First-principles data

| Crystal | Space group | Case | Functional | Remark | Result | measured |
|---|---|---|---|---|---|---|
| CoSb2-type IrN₂ | - | +2.4% biaxial strain in the (010) plane, other dimensions held | r2SCAN meta-GGA | - | lowest optical phonon at the zone centre (negative if imaginary) 164.4 cm⁻¹ | - |
| SrIn2O4 | Pnma | -1.6% biaxial strain in the (001) plane | r2SCAN meta-GGA | - | longest distance from Sr to its first shell of neighbours 2.727 Å; strain normal to the (001) plane 1.251 % | - |
| As₂Ba₂Cd | Cmc2₁, No. 36 | - | DFT-LDA | - | energy of formation -1.06 eV/atom | - |
| HKO | P2₁, No. 4 | - | DFT (PBEsol) | - | calculated band gap 3.89 eV | - |
| Li₃N | Pm-3m, No. 221 | - | MACE-MPA-0 (machine-learned potential) | without LO-TO splitting | top optical phonon 663 cm-1 | - |
| ferroelectric LiO₃Ta | R3c, No. 161 | -1.6% biaxial strain in the (10-10) plane | r2SCAN meta-GGA | - | lattice constant c 13.58 Å; density 7.622 g/cm³; mean distance to the nearest neighbour 1.923 Å; shortest distance from O to its first shell of neighbours 1.901 Å; longest distance from O to its first shell of neighbours 2.283 Å; strain normal to the (10-10) plane 0.985 % | unstrained LiO3Ta (R3c): a = 5.151, c = 13.773 Å (single crystal, 298 K, near-stoichiometric composition); unstrained LiO3Ta (trigonal, R3c): density = 7.45 g/cm³ (single crystal, 298 K) |
| IMgSbSe₂ | C2/m, No. 12 | - | MACE-MPA-0 (machine-learned potential) | - | volume 28.9 Å³/atom | - |
| La2MnO4 | I4/mmm | at 16 GPa | r2SCAN meta-GGA | - | net moment 0.00 μB/atom | - |